{"formula": "monoclinic CuHgInTe3", "sg": "Cm", "case": "neutral missing Cu atom, Cu-rich", "xc": "r²SCAN", "formation energy [eV]": 0.40}
{"formula": "Ru5Ir3", "sg": "Pmm2", "case": "neutral Ir vacancy, Ir-rich", "xc": "r²SCAN", "formation energy [eV]": 1.72}
{"formula": "hexagonal Sc4InN3", "sg": "P63/mmc", "case": "neutral missing In atom, In-rich", "xc": "r²SCAN", "formation energy [eV]": 2.24}
{"formula": "tetragonal tricalcium aluminate (Ca3Al2O6)", "sg": "I4/mmm", "case": "neutral missing O atom, O-rich", "xc": "r²SCAN", "formation energy [eV]": 6.58}
{"formula": "tetragonal ordered Mg0.5Cd0.5Se", "sg": "P-4m2", "case": "neutral missing Cd atom, Cd-rich", "xc": "r²SCAN+rVV10", "formation energy [eV]": 4.19}
{"formula": "trigonal BaSr2MgSi2O8", "sg": "P-3m1", "case": "neutral missing Si atom, Si-rich", "xc": "r²SCAN", "formation energy [eV]": 13.54}
{"formula": "tetragonal Li9V21O40", "sg": "I-4", "case": "neutral missing O atom, O-rich", "xc": "r²SCAN+U", "formation energy [eV]": 4.75}
{"formula": "La2TlIn", "sg": "P4/mmm", "case": "neutral In vacancy, In-rich", "xc": "r²SCAN", "formation energy [eV]": 1.76}
{"formula": "pyrochlore Tl2Ru2O7", "case": "neutral missing O atom, O-rich", "xc": "r²SCAN", "formation energy [eV]": 0.15}
{"formula": "NiAs-type magnesium telluride", "case": "neutral missing Mg atom, Mg-rich", "xc": "r²SCAN+rVV10", "formation energy [eV]": 3.30}
{"formula": "orthorhombic Y2InSe", "sg": "Cmcm", "case": "neutral missing In atom, In-rich", "xc": "r²SCAN+rVV10", "formation energy [eV]": 2.19}
{"formula": "cubic Ti3Ga2N", "sg": "P4132", "case": "neutral missing N atom, N-rich", "xc": "r²SCAN", "formation energy [eV]": 4.44}
{"formula": "orthorhombic Fe2Ir", "sg": "Cmcm", "case": "neutral missing Ir atom, Ir-rich", "xc": "r²SCAN", "formation energy [eV]": 1.93}
{"formula": "monoclinic Ag2CdSnTe2Se2", "sg": "C2", "case": "neutral missing Ag atom, Ag-rich", "xc": "r²SCAN+rVV10", "formation energy [eV]": 0.37}
{"formula": "orthorhombic Sc4As3Se", "sg": "Cmmm", "case": "neutral missing Se atom, Se-rich", "xc": "r²SCAN", "formation energy [eV]": 4.46}
{"formula": "SrLaTa2O3N3", "sg": "Pc", "case": "neutral N vacancy, N-rich", "xc": "r²SCAN", "formation energy [eV]": 3.50}
{"formula": "SrZn(CO3)2", "sg": "R-3", "case": "neutral O vacancy, O-rich", "xc": "r²SCAN", "formation energy [eV]": 4.42}
{"formula": "tetragonal Ag2HgSnTe4", "sg": "I-42m", "case": "neutral missing Te atom, Te-rich", "xc": "r²SCAN+rVV10", "formation energy [eV]": 1.40}
{"formula": "triclinic In11Sb3O24", "sg": "P1", "case": "neutral missing O atom, O-rich", "xc": "r²SCAN", "formation energy [eV]": 2.73}
{"formula": "monoclinic In5As3Se3", "sg": "Cm", "case": "neutral missing Se atom, Se-rich", "xc": "r²SCAN", "formation energy [eV]": 2.44}
{"formula": "In4SbTe3", "sg": "I4/mmm", "case": "neutral In vacancy, In-rich", "xc": "r²SCAN+rVV10", "formation energy [eV]": 0.49}
{"formula": "orthorhombic CuTi6N4", "sg": "Cmcm", "case": "neutral missing N atom, N-rich", "xc": "r²SCAN", "formation energy [eV]": 3.80}
{"formula": "monoclinic CsSmW2O8", "sg": "C2/c", "case": "neutral missing O atom, O-rich", "xc": "r²SCAN", "formation energy [eV]": 5.49}
{"formula": "La4AuCl3", "sg": "R-3m", "case": "neutral Cl vacancy, Cl-rich", "xc": "r²SCAN+rVV10", "formation energy [eV]": 3.72}